Computed values

compound	space group	case	functional	remark	top optical phonon [cm-1]
Ge2Si	I-4m2, #119	-	DFT-PBEsol	without LO-TO splitting	398
La2AsSe	P4/mmm, #123	-	DFT (LDA)	without LO-TO splitting	187
KCuSe	Cmcm, #63	in the KCuS lattice	r²SCAN+D3(BJ)-ATM	without LO-TO splitting	341
Hf3TaN3	R3m, #160	-	DFT-r2SCAN	without LO-TO splitting	563
ordered Ge1.5Si1.5C	Pmm2, #25	at a pressure of 1.5 GPa	GFN1-xTB (tight binding)	without LO-TO splitting	521
Zr2Si2TeSe	P4mm	-1% biaxial strain in the (110) plane	DFT-r2SCAN	without LO-TO splitting	343
Mg4CuAl	I422	-	PET-OMat-S (machine-learned potential)	without LO-TO splitting	314
CoPdGe4	R-3m, #166	biaxially strained by -2% in the (0001) plane	DFT-r2SCAN	without LO-TO splitting	242